Computed values

transition-state theory on rev-vdW-DF2//r²SCAN+rVV10 predicts that the reaction MoCl5 → MoCl5* (between the inhibitors) at a full inhibitor layer of 1-octanethiol (bound by OctSH → C8H17S* + ½ H2; 5.9 per nm²), less one molecule per cell, on clean (110) facet of Mo (lateral cell area 1.54 nm², under 10 Pa of gas) (remark: not checked against measurements; each molecule is taken to wait as the bound ion; from a constrained structure, not a true saddle; the inhibitors move aside, over an unknown barrier; the reference layer relaxed to a lower form; the top may be a constrained point on the way into the layer; with estimated vibrations) has a log10 of the reaction probability per collision (400 °C) of -5.9.

transition-state theory on rev-vdW-DF2//r²SCAN+rVV10 gives the reaction F* + BuSH → SBu* + HF (BuSH = butanethiol) on a-HfO$_{2}$ with 6.7 F/nm² (lateral cell area 1.19 nm², under 10 Pa of gas) (remark: this method missed its lab check on sticking probabilities; one patch of a glass that a learned potential made; the slab has a lower form) a log10 of the reaction probability per collision (250 °C) of -10.4.

transition-state theory on r²SCAN+rVV10 predicts that the reaction AlCl3 → AlCl2* + Cl* on clean (110) facet of W (lateral cell area 1.13 nm², under 10 Pa of gas) (remark: this method missed its lab check on sticking probabilities; an upper limit; no saddle was found) has a log10 of the reaction probability per collision (250 °C) of 0.0.

transition-state theory on r²SCAN+rVV10 gives the reaction Ru(dmbd)(CO)3 → Ru(dmbd)(CO)2* + CO* (Ru(dmbd)(CO)3 = tricarbonyl(2,3-dimethylbutadiene)ruthenium) on bare Ru(0001) (1.01 nm² cell, gas at 10 Pa) (remark: this method missed its lab check on sticking probabilities; an upper limit; no saddle was found) a log10 of the reaction probability per collision (250 °C) of 0.0.